| Crystal | Case | Theory | Remark | Result |
|---|---|---|---|---|
| TiSi2O6 (amorphous) | one H2O molecule, most favorable site in one cell, center to nearest glass atom 2.09 Å before insertion, shortest contact after insertion 1.61 Å for H–O, no thermal motion | r2SCAN+rVV10 | a learned potential made the glass; bonds of the glass change | harmonic wavenumber of the guest with the glass held still (highest mode) 3500 cm-1; harmonic wavenumber of the guest with the glass held still (2nd highest mode) 3040 cm-1; harmonic wavenumber of the guest with the glass held still (3rd highest mode) 1640 cm-1; harmonic wavenumber of the guest with the glass held still (4th highest mode) 860 cm-1; harmonic wavenumber of the guest with the glass held still (5th highest mode) 730 cm-1; harmonic wavenumber of the guest with the glass held still (6th highest mode) 580 cm-1 |
| GeSe2 (amorphous) | one CO2 molecule, guest at the saddle point, in the migration bottleneck of one glass model, centred 2.42 Å from the nearest atom before gas insertion, tightest contact O to Se 2.83 Å | r2SCAN+rVV10 | a learned potential made the glass | harmonic wavenumber of the guest with the glass held still (highest mode) 2390 cm-1; harmonic wavenumber of the guest with the glass held still (2nd highest mode) 1350 cm-1; harmonic wavenumber of the guest with the glass held still (3rd highest mode) 590 cm-1; harmonic wavenumber of the guest with the glass held still (4th highest mode) 550 cm-1; harmonic wavenumber of the guest with the glass held still (5th highest mode) 220 cm-1; harmonic wavenumber of the guest with the glass held still (6th highest mode) 140 cm-1 |
| WO3 (amorphous) | one H2 molecule, guest at the saddle point, in the migration bottleneck of one glass model, centred 3.17 Å from the nearest atom before gas insertion, tightest contact H to O 3.09 Å | r2SCAN+rVV10 | a learned potential made the glass; its cells are open ones, with large voids; a lower path may be missing; the top is approximate, as no saddle converged | harmonic wavenumber of the guest with the glass held still (highest mode) 4390 cm-1; harmonic wavenumber of the guest with the glass held still (2nd highest mode) 120 cm-1 |
| x = 1.75 composition of a-SiOₓ modeled by Si40O70 | one N2 molecule, most favorable site in one cell, center to nearest glass atom 3.39 Å before insertion, shortest contact after insertion 3.22 Å for N–O, no thermal motion | r2SCAN+rVV10 | the glass is a bond-switching model | harmonic wavenumber of the guest with the glass held still (highest mode) 2490 cm-1; harmonic wavenumber of the guest with the glass held still (2nd highest mode) 100 cm-1; harmonic wavenumber of the guest with the glass held still (3rd highest mode) 80 cm-1; harmonic wavenumber of the guest with the glass held still (4th highest mode) 60 cm-1; harmonic wavenumber of the guest with the glass held still (5th highest mode) 50 cm-1; harmonic wavenumber of the guest with the glass held still (6th highest mode) 40 cm-1 |